DFT results

low-density a-InGaZnO4 model with ρ = 5.24 g·cm⁻³, O atom (neighbours Ga at 1.85 Å (which has 4 O), Ga at 2.12 Å (4 O), In at 2.17 Å (6 O), In at 2.30 Å (6 O); 2.81 Å from the defect) at an O vacancy holding one H (charge -1; as H on metal; the missing O was bonded to 2 Ga and 1 Zn; nearest metals Zn at 1.5 Å, Ga at 1.7 Å, Ga at 2.1 Å, In at 3.3 Å and In at 3.8 Å) / HSE06 ΔSCF on r2SCAN geometries (remark: not checked against measurements; a learned potential made the glass; metals trap two of the electrons, and in HSE06 such forms are almost never as stable as charge +1; without the cell's charged background, about 0.2 eV higher per unit of positive charge) / XPS chemical shift ΔEb of the O 1s level relative to its mean in the defect-free film -0.18 eV
α-cristobalite SiO2(101) surface with 4.9 single silanol groups per nm², O atom (in C4H10AlO4; bonded to 2 O) of the adsorbed product of the step O-AlMe(OiPr)* + O3 → O-Al(OiPr)(OOOMe)* (earlier: AlMe2(OiPr) monomer binds at O-H and loses Me as CH4), θ = 0.61 nm⁻² / HSE06 ΔSCF on r2SCAN+rVV10 geometries (remark: not checked against measurements; the product may have lower forms; less sure, as electrons probably drifted into a level that the hole pulls down) / core-level O 1s binding-energy shift (relative to O bonded to 2 O in gaseous O3) -6.65 eV